compound  symmetry  functional  hole mass (harmonic mean over directions) [m_e]  median energy of the optical transitions [eV]
In$_{3}$Ga$_{4}$AlP$_{8}$  Pm  PBEsol  0.247  4.120